According to PBEsol, the (001) surface of SrCuS₂ in Cmcm, No. 63 (4.5 Å thick film) has an electron affinity of 4.60 eV.